First-principles data

r2SCAN predicts that ReGa4 (space group Im-3m) has a cell volume per atom of 19.0 A^3/atom.